Relaxed structures from a DFT study of these cases:
- a Si dangling bond (backed by two O and one Si) with Al in place of the Si near the interface of SiO2 on Si(001) (model 2)
- a Si dangling bond (backed by two O and one Si) near the interface of SiO2 on Si(001) (model 2)

They can include metastable forms and reference structures, such as a clean host or a free molecule. Learned potentials proposed many of the starting structures, and made any amorphous part.

A periodic cell (AlH5O84Si166), relaxed in r2SCAN:
256
Lattice="12.1738 0 0 0 12.1738 0 0.0833 -0.0539 29.9199" pbc="T T T"
H 12.133 8.176 0.057
Si 9.075 6.948 0.202
Si 7.029 10.743 0.532
Si 4.113 5.246 0.668
O 7.858 7.931 0.662
Si 0.942 0.401 0.809
O 8.612 5.573 0.923
H 3.533 1.228 1.12
Si 10.063 3.004 1.084
O 3.869 6.797 1.063
Si 11.17 7.753 1.088
O 2.05 11.418 1.147
Si 4.919 1.756 1.219
Si 0.026 4.095 1.218
Si 10.914 11.639 1.253
Si 7.32 8.841 1.937
O 2.989 9.098 1.891
Si 6.151 0.047 2.212
Si 8.737 4.589 2.226
Si 1.137 2.331 2.291
Si 4.74 3.755 2.369
Si 3.544 7.647 2.418
Si 9.924 1.146 2.476
Si 12.057 6.066 2.463
Si 10.998 9.653 2.463
Si 2.517 10.562 2.46
Si 6.741 4.274 3.532
Si 5.591 8.001 3.508
Si 7.932 0.66 3.634
Si 9.035 9.189 3.619
Si 4.357 11.496 3.618
Si 2.958 3.003 3.678
Si 1.797 6.675 3.707
Si 10.274 5.458 3.819
Si 0.637 10.222 3.831
Si 11.65 1.81 3.87
Si 6.131 6.126 4.897
Si 3.677 1.163 4.978
Si 7.307 2.478 4.988
Si 9.64 7.35 5.043
Si 4.941 9.714 5.021
Si 8.494 10.994 5.019
Si 2.392 4.836 5.051
Si 0.048 12.107 5.131
Si 10.973 3.653 5.154
Si 1.224 8.431 5.172
Si 4.291 5.481 6.308
Si 1.893 0.564 6.422
Si 5.485 1.833 6.353
Si 9.112 3.034 6.422
Si 7.858 6.706 6.404
Si 11.502 7.889 6.434
Si 3.104 9.097 6.41
Si 6.706 10.363 6.409
Si 10.335 11.541 6.408
Si 0.616 4.27 6.485
Si 6.095 0.017 7.744
Si 4.877 3.664 7.72
Si 3.68 7.271 7.75
Si 9.733 1.197 7.765
Si 1.246 2.401 7.775
Si 8.503 4.874 7.762
Si 12.144 6.09 7.818
Si 7.281 8.533 7.771
Si 10.938 9.729 7.786
Si 2.484 10.924 7.783
Si 7.918 0.591 9.12
Si 11.577 1.783 9.122
Si 3.059 3.047 9.122
Si 6.69 4.252 9.122
Si 1.833 6.714 9.127
Si 5.465 7.92 9.134
Si 9.108 9.123 9.131
Si 0.621 10.333 9.122
Si 4.293 11.584 9.131
Si 10.32 5.465 9.154
Si 3.668 1.222 10.502
Si 7.287 2.402 10.474
Si 10.944 3.609 10.469
Si 2.432 4.879 10.476
Si 6.102 6.099 10.473
Si 9.725 7.317 10.494
Si 1.225 8.532 10.514
Si 4.87 9.761 10.493
Si 8.523 10.95 10.498
Si 12.188 12.138 10.511
Si 9.118 2.977 11.819
Si 0.586 4.259 11.816
Si 4.282 5.48 11.817
Si 6.691 10.374 11.85
Si 1.849 0.583 11.869
Si 5.486 1.815 11.884
Si 7.908 6.732 11.856
Si 11.54 7.937 11.862
Si 3.046 9.189 11.869
Si 10.359 11.509 11.879
Si 8.496 4.837 13.112
Si 3.704 7.33 13.133
Si 9.718 1.156 13.206
Si 1.249 2.448 13.157
Si 4.912 3.681 13.213
Si 12.098 6.081 13.167
Si 7.346 8.597 13.222
Si 10.973 9.717 13.328
Si 2.418 10.96 13.328
Si 6.028 12.14 13.262
Si 1.819 6.729 14.363
Si 11.595 1.808 14.468
Si 3.086 3.04 14.524
Si 10.23 5.433 14.528
Si 5.518 7.971 14.525
Si 7.877 0.542 14.575
Si 6.765 4.285 14.583
Si 9.116 9.179 14.712
Si 4.243 11.515 14.728
Si 0.598 10.358 14.752
Si 2.527 4.983 15.704
Si 10.959 3.601 15.82
Si 7.4 2.43 15.879
Si 6.294 6.213 15.875
Si 9.441 7.165 15.944
Si 1.217 8.364 15.924
Si 12.137 0.138 16.023
Si 3.663 1.274 15.978
Si 4.856 9.612 16.089
Si 8.465 11.015 16.125
O 7.807 6.768 16.731
Si 0.599 4.505 16.98
Si 4.187 6.019 17.077
Si 11.584 7.35 17.118
Si 5.573 1.934 17.229
Si 9.352 2.561 17.213
Si 10.096 0.238 17.264
Si 1.779 0.903 17.345
Si 3.231 8.249 17.288
Si 6.768 9.934 17.463
O 12.138 5.893 17.627
O 5.311 3.286 18.101
H 2.147 11.95 18.239
O 6.05 0.785 18.268
Al 7.511 7.712 18.409
O 11.521 8.28 18.436
Si 1.435 2.987 18.519
O 9.121 3.316 18.674
Si 4.264 4.351 18.733
O 2.989 8.563 18.882
O 2.877 3.563 19.04
Si 6.051 11.518 19.011
O 9.058 7.659 19.183
O 9.861 10.121 19.214
O 6.289 6.979 19.377
Si 10.474 11.598 19.424
Si 10.315 8.599 19.47
O 4.551 11.308 19.606
O 0.446 2.909 19.799
O 12.054 11.631 19.851
O 4.856 4.873 20.135
Si 8.889 3.136 20.274
O 7.092 11.583 20.26
O 7.872 1.906 20.524
Si 2.979 8.308 20.489
Si 5.438 6.33 20.575
O 9.655 0.034 20.685
O 2.336 -0.021 20.77
O 4.14 7.261 20.916
O 1.494 7.852 20.946
O 11.019 8.58 20.919
Si 8.111 0.389 21.041
O 10.3 2.812 20.988
O 8.246 4.442 20.982
Si 3.672 11.237 20.958
Si 11.887 2.697 21.218
O 3.267 9.706 21.236
Si 0.763 12.048 21.158
Si 12.23 7.847 21.694
O 0.186 1.254 21.765
O 11.758 6.305 21.776
O 6.343 5.993 21.893
O 4.566 11.732 22.204
O 0.118 3.785 22.323
Si 7.341 4.778 22.299
O 0.67 10.918 22.282
H 7.907 0.265 22.486
O 6.571 3.416 22.756
Si 12.024 5.24 22.946
O 0.115 8.572 23.157
Si 12.229 10.147 23.544
O 8.252 5.209 23.577
O 1.168 5.744 23.713
Si 4.6 -0.002 23.753
O 4.962 1.565 23.764
O 10.722 10.703 23.779
O 10.823 5.29 24.01
Si 6.116 2.629 24.097
O 3.142 11.884 24.398
Si 9.432 4.775 24.604
O 5.714 11.381 24.602
O 9.56 3.16 24.716
O 7.342 1.832 24.815
O 8.213 10.625 24.761
O 6.329 8.866 24.948
O 0.973 10.435 24.857
O 3.249 5.191 25.025
O 5.618 6.337 24.956
Si 9.737 11.074 25.009
O 5.506 3.723 25.11
O 9.68 0.519 25.207
Si 1.664 5.379 25.19
Si 6.731 10.381 25.334
Si 8.847 1.896 25.424
Si 4.758 5.081 25.507
Si 2.39 10.944 25.469
O 0.983 3.959 25.619
Si 6.058 7.588 25.879
O 3.329 9.687 25.867
O 9.21 5.439 26.069
O 1.289 6.606 26.187
O 10.311 10.168 26.219
O 2.92 2.422 26.572
O 7.392 7.235 26.721
O 0.456 1.538 26.818
Si 1.386 2.889 26.775
O 4.87 7.896 26.933
O 2.145 11.726 26.862
O 8.782 2.211 27.008
O 6.672 10.538 26.967
O 4.742 5.157 27.125
H 3.637 2.65 27.173
Si 8.291 6.012 27.27
Si 3.739 8.984 27.276
O 12.022 8.487 27.488
Si 1.099 7.418 27.577
Si 11.131 9.859 27.564
Si 0.91 0.208 27.662
O 7.319 4.804 27.77
O 2.432 8.286 27.92
O 12.009 11.192 27.853
O 5.439 2.914 28.085
O 1.153 3.671 28.156
Si 5.783 4.506 28.159
O 5.503 0.289 28.262
O 4.419 10.048 28.308
Si 5.834 10.862 28.344
O 9.293 0.14 28.489
Si 8.884 1.708 28.523
O 9.165 6.586 28.516
O 0.924 6.267 28.723
O 10.007 9.771 28.757
Si 5.87 1.667 29.039
O 1.29 0.72 29.157
O 7.465 1.805 29.287
Si 1.317 4.779 29.297
O 9.882 2.639 29.393
O 5.501 5.123 29.618
Si 9.398 11.082 29.577
O 2.888 4.72 29.752

A periodic cell (AlH5O84Si166, charge -1, net moment 1 μB), relaxed in r2SCAN:
256
Lattice="12.1738 0 0 0 12.1738 0 0.0833 -0.0539 29.9199" pbc="T T T"
H 12.14 8.178 0.05
Si 9.082 6.944 0.193
Si 7.03 10.741 0.531
Si 4.122 5.251 0.666
O 7.868 7.927 0.657
Si 0.949 0.4 0.802
O 8.624 5.567 0.913
H 3.538 1.232 1.124
Si 10.071 3.004 1.088
O 3.89 6.804 1.056
Si 11.178 7.753 1.082
O 2.061 11.42 1.139
Si 4.924 1.76 1.219
Si 0.034 4.094 1.217
Si 10.922 11.638 1.248
Si 7.33 8.84 1.932
O 3.005 9.104 1.881
Si 6.16 0.051 2.208
Si 8.748 4.593 2.226
Si 1.148 2.331 2.287
Si 4.751 3.76 2.367
Si 3.559 7.654 2.412
Si 9.937 1.145 2.476
Si 12.069 6.068 2.458
Si 11.009 9.653 2.459
Si 2.529 10.566 2.454
Si 6.753 4.279 3.53
Si 5.605 8.007 3.506
Si 7.944 0.661 3.629
Si 9.046 9.191 3.615
Si 4.367 11.501 3.615
Si 2.969 3.008 3.675
Si 1.812 6.682 3.698
Si 10.286 5.462 3.815
Si 0.65 10.225 3.825
Si 11.663 1.811 3.869
Si 6.148 6.133 4.894
Si 3.693 1.17 4.975
Si 7.325 2.482 4.982
Si 2.409 4.846 5.044
Si 9.655 7.354 5.04
Si 4.958 9.722 5.017
Si 8.508 10.997 5.016
Si 0.064 12.109 5.13
Si 10.987 3.658 5.151
Si 1.24 8.436 5.167
Si 5.507 1.836 6.346
Si 4.309 5.488 6.303
Si 1.91 0.571 6.42
Si 9.126 3.039 6.421
Si 7.874 6.712 6.404
Si 11.517 7.895 6.43
Si 3.122 9.102 6.403
Si 6.722 10.37 6.409
Si 10.349 11.546 6.405
Si 0.633 4.282 6.476
Si 6.115 0.025 7.746
Si 4.908 3.669 7.707
Si 3.701 7.28 7.744
Si 9.75 1.202 7.764
Si 1.266 2.415 7.765
Si 8.521 4.881 7.761
Si 12.161 6.098 7.814
Si 7.298 8.54 7.77
Si 10.952 9.734 7.782
Si 2.506 10.929 7.777
Si 7.936 0.597 9.129
Si 11.595 1.807 9.111
Si 3.094 3.048 9.1
Si 6.71 4.259 9.123
Si 1.854 6.723 9.116
Si 5.486 7.925 9.136
Si 9.122 9.133 9.133
Si 0.639 10.343 9.11
Si 4.315 11.581 9.132
Si 10.337 5.477 9.153
Si 2.478 4.88 10.444
Si 0.039 -0.013 10.485
Si 3.691 1.226 10.49
Si 7.313 2.413 10.481
Si 10.959 3.624 10.473
Si 6.126 6.106 10.479
Si 9.738 7.327 10.495
Si 1.246 8.543 10.501
Si 4.898 9.762 10.503
Si 8.54 10.955 10.51
Si 9.13 3.014 11.843
Si 0.641 4.262 11.772
Si 4.303 5.485 11.816
Si 11.561 7.955 11.844
Si 1.87 0.588 11.853
Si 5.505 1.81 11.876
Si 7.927 6.74 11.869
Si 3.064 9.187 11.866
Si 6.719 10.355 11.88
Si 10.392 11.55 11.855
Si 1.265 2.453 13.136
Si 12.153 6.079 13.103
Si 3.729 7.337 13.14
Si 9.735 1.18 13.208
Si 4.939 3.676 13.198
Si 8.497 4.866 13.16
Si 7.37 8.577 13.27
Si 11.008 9.764 13.288
Si 2.447 10.971 13.315
Si 6.048 12.139 13.267
Si 1.828 6.753 14.355
Si 11.612 1.84 14.469
Si 3.102 3.032 14.493
Si 10.324 5.454 14.469
Si 7.895 0.548 14.581
Si 6.734 4.306 14.613
Si 5.528 7.928 14.564
Si 9.191 9.217 14.685
Si 0.628 10.379 14.735
Si 4.265 11.503 14.735
Si 2.448 4.946 15.657
Si 10.943 3.628 15.822
Si 9.867 7.281 15.809
Si 7.384 2.434 15.88
Si 1.345 8.431 15.934
Si 12.154 0.156 16.003
Si 3.67 1.274 15.96
Si 6.11 6.139 15.993
Si 4.918 9.611 16.106
Si 8.493 11.018 16.123
Si 0.585 4.504 16.977
Si 4.013 5.973 17.053
O 7.259 6.534 17.074
Si 11.78 7.419 17.119
Si 10.112 0.257 17.242
Si 5.556 1.942 17.235
Si 9.336 2.58 17.207
Si 1.787 0.914 17.329
Si 3.297 8.264 17.307
Si 6.822 9.922 17.473
O 0.089 5.937 17.639
O 5.262 3.293 18.094
H 2.154 11.961 18.225
O 6.012 0.801 18.291
Si 1.426 2.987 18.514
Al 7.412 7.627 18.452
O 11.526 8.279 18.462
O 9.124 3.313 18.684
Si 4.219 4.361 18.734
O 3.019 8.54 18.909
Si 6.052 11.511 18.992
O 2.851 3.547 19.098
O 9.005 7.64 19.166
O 9.845 10.112 19.175
Si 10.26 8.574 19.435
Si 10.471 11.581 19.389
O 6.201 7.198 19.619
O 4.552 11.272 19.598
O 0.391 2.89 19.764
O 12.048 11.6 19.84
O 4.858 4.911 20.105
Si 8.869 3.148 20.278
O 7.075 11.591 20.261
O 7.864 1.91 20.531
Si 2.931 8.297 20.513
O 9.653 0.037 20.645
Si 5.354 6.359 20.667
O 2.328 12.132 20.76
O 1.41 7.916 20.915
O 10.92 8.561 20.917
Si 3.668 11.216 20.943
Si 8.113 0.387 21.021
O 10.274 2.841 21.022
O 8.197 4.446 20.985
O 3.989 7.186 21.039
Si 0.752 12.036 21.14
Si 11.867 2.693 21.198
O 3.259 9.693 21.255
O 0.171 1.247 21.739
Si 12.156 7.858 21.669
O 11.738 6.299 21.765
O 6.244 5.935 21.981
O 4.557 11.732 22.191
O 0.137 3.78 22.297
Si 7.298 4.753 22.311
O 0.657 10.923 22.286
H 7.937 0.255 22.471
O 6.577 3.362 22.771
Si 12.015 5.229 22.923
O 12.226 8.571 23.142
Si 12.205 10.143 23.533
O 8.223 5.191 23.583
Si 4.58 -0.021 23.741
O 1.147 5.739 23.71
O 4.934 1.548 23.788
O 10.708 10.721 23.781
O 10.808 5.254 23.985
Si 6.098 2.603 24.112
O 3.122 11.856 24.382
Si 9.416 4.759 24.59
O 5.693 11.363 24.596
O 9.531 3.143 24.715
O 8.199 10.62 24.76
O 7.311 1.808 24.856
O 6.317 8.857 24.949
O 0.955 10.406 24.852
O 3.233 5.19 25.026
O 5.606 6.33 24.966
Si 9.721 11.07 25.011
O 5.485 3.714 25.107
O 9.661 0.511 25.232
Si 1.647 5.378 25.183
Si 6.717 10.373 25.329
Si 8.825 1.887 25.438
Si 4.743 5.075 25.504
Si 2.372 10.921 25.456
O 0.973 3.958 25.624
Si 6.052 7.582 25.883
O 3.316 9.669 25.866
O 9.212 5.433 26.058
O 1.277 6.606 26.181
O 10.296 10.155 26.216
O 2.915 2.405 26.563
O 7.393 7.232 26.716
O 0.453 1.536 26.816
Si 1.387 2.885 26.771
O 2.132 11.711 26.846
O 4.87 7.892 26.944
O 8.78 2.218 27.02
O 6.661 10.533 26.962
H 3.64 2.656 27.146
O 4.728 5.146 27.124
Si 8.293 6.007 27.258
Si 3.733 8.978 27.278
O 12.016 8.485 27.488
Si 1.091 7.414 27.573
Si 11.122 9.855 27.559
Si 0.906 0.202 27.652
O 7.315 4.803 27.755
O 11.998 11.191 27.843
O 2.426 8.277 27.922
O 5.445 2.908 28.079
O 1.171 3.663 28.157
Si 5.781 4.501 28.151
O 5.502 0.286 28.264
O 4.41 10.048 28.306
Si 5.829 10.858 28.343
O 9.294 0.141 28.491
Si 8.885 1.709 28.532
O 9.167 6.579 28.506
O 0.918 6.259 28.716
O 10.003 9.769 28.756
Si 5.87 1.664 29.04
O 1.294 0.71 29.146
O 7.465 1.802 29.295
Si 1.321 4.777 29.296
O 9.884 2.639 29.397
O 5.507 5.12 29.61
Si 9.398 11.081 29.578
O 2.892 4.732 29.755

A periodic cell (AlH5O84Si166), relaxed in HSE06:
256
Lattice="12.1738 0 0 0 12.1738 0 0.0833 -0.0539 29.9199" pbc="T T T"
H 12.089 8.161 0.074
Si 9.043 6.943 0.233
Si 7.024 10.745 0.554
Si 4.105 5.255 0.693
O 7.832 7.924 0.701
Si 0.933 0.403 0.837
O 8.595 5.57 0.959
Si 10.047 3.008 1.112
O 3.89 6.803 1.102
Si 11.138 7.75 1.117
H 3.526 1.229 1.177
Si 0.006 4.101 1.245
O 2.044 11.43 1.184
Si 4.914 1.755 1.252
Si 10.91 11.639 1.287
O 2.983 9.103 1.92
Si 7.307 8.848 1.966
Si 6.151 0.048 2.235
Si 1.125 2.338 2.308
Si 8.73 4.59 2.261
Si 4.738 3.759 2.389
Si 3.541 7.657 2.446
Si 9.92 1.149 2.503
Si 12.04 6.071 2.49
Si 10.99 9.652 2.491
Si 2.512 10.566 2.486
Si 5.585 8.015 3.537
Si 6.733 4.277 3.558
Si 9.025 9.196 3.642
Si 4.355 11.5 3.638
Si 7.928 0.664 3.657
Si 2.951 3.008 3.691
Si 1.787 6.682 3.723
Si 10.265 5.463 3.846
Si 11.645 1.817 3.889
Si 0.631 10.224 3.852
Si 6.126 6.134 4.914
Si 3.673 1.17 4.989
Si 7.301 2.482 5.008
Si 4.936 9.724 5.044
Si 8.489 11.001 5.039
Si 2.386 4.841 5.062
Si 9.633 7.358 5.062
Si 0.042 12.112 5.145
Si 10.969 3.658 5.173
Si 1.219 8.434 5.19
Si 4.284 5.488 6.318
Si 1.888 0.571 6.431
Si 5.478 1.839 6.365
Si 9.107 3.039 6.436
Si 7.852 6.713 6.42
Si 11.495 7.895 6.448
Si 3.099 9.103 6.424
Si 6.702 10.372 6.426
Si 10.331 11.547 6.421
Si 0.612 4.277 6.498
Si 4.872 3.672 7.728
Si 6.09 0.026 7.755
Si 9.73 1.203 7.774
Si 1.243 2.407 7.782
Si 8.499 4.881 7.771
Si 12.14 6.097 7.827
Si 3.676 7.277 7.758
Si 7.276 8.54 7.782
Si 10.934 9.735 7.795
Si 2.479 10.932 7.791
Si 7.914 0.598 9.126
Si 11.574 1.79 9.125
Si 3.055 3.055 9.127
Si 6.685 4.259 9.126
Si 1.829 6.722 9.132
Si 5.46 7.927 9.139
Si 9.104 9.13 9.137
Si 0.617 10.34 9.127
Si 4.287 11.592 9.136
Si 10.316 5.472 9.159
Si 3.665 1.231 10.504
Si 7.283 2.409 10.474
Si 10.941 3.616 10.468
Si 2.429 4.887 10.477
Si 6.1 6.106 10.473
Si 9.722 7.324 10.496
Si 1.222 8.539 10.516
Si 4.865 9.77 10.492
Si 8.52 10.958 10.499
Si 12.184 12.146 10.512
Si 9.115 2.984 11.814
Si 0.581 4.269 11.812
Si 4.28 5.488 11.813
Si 6.686 10.384 11.844
Si 1.845 0.591 11.866
Si 5.483 1.823 11.882
Si 7.904 6.74 11.853
Si 11.537 7.946 11.86
Si 3.043 9.198 11.866
Si 10.356 11.516 11.876
Si 1.245 2.458 13.148
Si 8.493 4.842 13.102
Si 3.703 7.339 13.124
Si 9.714 1.163 13.198
Si 4.912 3.691 13.207
Si 12.092 6.088 13.162
Si 7.342 8.609 13.211
Si 10.972 9.726 13.323
Si 2.415 10.969 13.32
Si 6.023 12.148 13.257
Si 1.816 6.741 14.347
Si 11.591 1.816 14.455
Si 3.082 3.051 14.508
Si 10.224 5.437 14.517
Si 5.515 7.985 14.512
Si 7.874 0.549 14.563
Si 6.766 4.291 14.574
Si 9.109 9.192 14.697
Si 0.598 10.369 14.743
Si 4.236 11.523 14.719
Si 2.527 4.996 15.683
Si 10.954 3.605 15.808
Si 7.397 2.433 15.867
Si 6.3 6.229 15.855
Si 9.43 7.176 15.923
Si 1.214 8.371 15.909
Si 12.137 0.152 16.006
Si 3.655 1.287 15.96
Si 4.85 9.62 16.075
Si 8.46 11.025 16.11
O 7.807 6.786 16.708
Si 0.596 4.519 16.954
Si 4.192 6.034 17.048
Si 11.575 7.359 17.09
Si 10.097 0.242 17.241
Si 5.563 1.942 17.21
Si 9.348 2.562 17.199
Si 1.77 0.934 17.331
Si 3.228 8.253 17.27
Si 6.761 9.949 17.445
O 12.12 5.901 17.589
O 5.307 3.302 18.065
H 2.141 11.992 18.233
O 6.019 0.792 18.253
Al 7.508 7.734 18.393
O 11.517 8.282 18.408
Si 1.438 3.021 18.503
O 9.109 3.303 18.663
Si 4.272 4.37 18.703
O 2.983 8.543 18.866
O 2.883 3.591 19.005
Si 6.044 11.53 19
O 9.055 7.68 19.157
O 9.886 10.129 19.195
O 6.294 6.999 19.365
Si 10.321 8.604 19.448
Si 10.484 11.609 19.403
O 4.558 11.308 19.616
O 0.466 2.967 19.794
O 12.059 11.664 19.835
O 4.866 4.888 20.104
O 7.097 11.597 20.233
Si 8.896 3.137 20.265
O 7.883 1.911 20.537
Si 2.977 8.299 20.473
Si 5.446 6.338 20.557
O 9.657 0.039 20.657
O 2.339 -0.029 20.766
O 4.146 7.263 20.902
O 1.497 7.842 20.94
O 11.025 8.57 20.893
Si 8.119 0.388 21.026
O 10.317 2.819 20.956
O 8.259 4.437 20.985
Si 3.67 11.228 20.959
Si 0.764 12.072 21.146
Si 11.9 2.73 21.202
O 3.259 9.698 21.215
O 0.215 1.292 21.737
Si 12.233 7.856 21.687
O 11.754 6.322 21.801
O 6.352 5.992 21.871
O 4.549 11.707 22.218
O 0.099 3.807 22.327
Si 7.344 4.779 22.292
O 0.636 10.96 22.279
H 7.92 0.239 22.468
O 6.566 3.425 22.752
Si 12.008 5.253 22.966
O 0.116 8.604 23.134
Si 12.222 10.172 23.539
O 8.246 5.206 23.577
O 4.977 1.554 23.746
O 1.146 5.745 23.744
Si 4.604 -0.009 23.759
O 10.715 10.709 23.802
O 10.804 5.298 24.025
Si 6.106 2.639 24.089
O 3.156 11.897 24.426
Si 9.415 4.787 24.62
O 5.721 11.376 24.603
O 7.332 1.864 24.827
O 9.55 3.176 24.755
O 0.98 10.454 24.84
O 8.211 10.617 24.794
O 5.599 6.34 24.968
O 6.323 8.864 24.975
Si 9.73 11.082 25.029
O 5.463 3.725 25.085
O 3.224 5.212 25.054
O 9.656 0.528 25.21
Si 1.64 5.389 25.221
Si 8.833 1.907 25.444
Si 6.725 10.379 25.355
Si 4.737 5.084 25.51
Si 2.38 10.962 25.481
O 0.967 3.971 25.659
Si 6.034 7.586 25.897
O 3.306 9.704 25.897
O 9.178 5.46 26.08
O 1.259 6.615 26.213
O 10.312 10.192 26.244
O 2.894 2.423 26.598
Si 1.37 2.901 26.811
O 7.355 7.228 26.753
O 0.434 1.556 26.866
O 4.837 7.894 26.935
O 2.115 11.745 26.865
O 8.77 2.196 27.03
O 6.65 10.549 26.983
O 4.739 5.144 27.126
H 3.616 2.643 27.192
Si 8.263 6.013 27.294
Si 3.72 8.988 27.294
O 12.008 8.501 27.517
Si 1.079 7.428 27.6
Si 11.121 9.873 27.591
Si 0.896 0.219 27.69
O 7.301 4.796 27.787
O 2.414 8.29 27.936
O 12.001 11.201 27.886
O 5.415 2.908 28.112
O 1.157 3.686 28.19
Si 5.766 4.497 28.171
O 5.474 0.281 28.299
O 4.415 10.034 28.331
Si 5.82 10.86 28.367
O 9.29 0.151 28.535
O 9.128 6.581 28.547
Si 8.866 1.712 28.551
O 0.907 6.28 28.747
O 9.998 9.786 28.78
Si 5.847 1.661 29.063
O 1.284 0.714 29.186
O 7.441 1.796 29.299
Si 1.299 4.797 29.329
O 9.846 2.652 29.426
O 5.473 5.12 29.623
Si 9.393 11.088 29.61
O 2.859 4.749 29.809
